DFT results

kotulskite (palladium monotelluride) (P63/mmc, no. 194) by DFT (r2SCAN) → imaginary part of the interband dielectric function at 3 eV 3.7, imaginary part of the interband dielectric function at 5 eV 7.8
monoclinic intermetallic Ba2In3Sn2 (C2/m, no. 12) by DFT (r2SCAN) → wavelength of the reflectance dip 620 nm, reflectivity at the dip 55 %
orthorhombic LaPt5Si3 (lanthanum platinum silicide) (Cmcm, no. 63) by DFT (r2SCAN) → imaginary part of the interband dielectric function at 0.5 eV 35, imaginary part of the interband dielectric function at 0.75 eV 31, imaginary part of the interband dielectric function at 1 eV 28, imaginary part of the interband dielectric function at 1.25 eV 26, imaginary part of the interband dielectric function at 1.5 eV 22, imaginary part of the interband dielectric function at 2 eV 18
monoclinic La3Ni3Si (lanthanum nickel silicide) (C2/m, no. 12) by DFT (r2SCAN) → zz component of the Si electric-field-gradient tensor in its principal axis system 1.66 ×10²¹ V/m², electric field gradient asymmetry η at the silicon nucleus 0.46
tetragonal intermetallic Sc5Rh4In (P4/mmm, no. 123) by DFT (r2SCAN) → 5p-projected electron count per In site in the occupied bands 2.5, occupied In 5p band center relative to the Fermi level -2.74 eV
tetragonal Rb2AuO2 (rubidium gold oxide) (I4/mmm, no. 139) by r2SCAN+rVV10 → density of states effective mass for electrons 10 m₀, CB effective density of states at room temperature 8e+20 cm⁻³, energy offset of the next same-spin conduction band 2.63 eV, hole mass 12 m₀, density of states effective mass of holes 10 m₀, effective DOS Nv (T = 300 K) 8.1e+20 cm⁻³
RbTbIn2I6 (R3) by r2SCAN+rVV10 → electron effective mass in the ab plane 3.7 m₀, me* along c 2.2 m₀
cubic intermetallic La2AgIn (Fm-3m, no. 225) by DFT (r2SCAN) → local magnetic moment on La 0.08 μB
monoclinic Na3Cr2P3S12 (P21/c, no. 14) by DFT (r2SCAN) → valence-band separation Ev1 − Ev2 within the VBM spin channel 0.00 eV
La8Al2Ge (C2/m) by DFT (r2SCAN) → D(EF) 0.84 per eV per atom
cubic BaMn4Sb12 (barium manganese antimonide) (Im-3, no. 204) by r2SCAN+rVV10 → elastic stiffness constant C11 95.7 GPa, elastic stiffness constant C12 16.6 GPa, elastic stiffness constant C44 26.7 GPa
orthorhombic intermetallic Mg8Ga2Al (Immm, no. 71) by DFT (r2SCAN) → elastic stiffness constant C11 92.6 GPa, elastic stiffness constant C12 40.1 GPa, elastic stiffness constant C13 15.2 GPa, elastic stiffness constant C22 56.6 GPa, elastic stiffness constant C23 39.7 GPa, elastic stiffness constant C33 87.5 GPa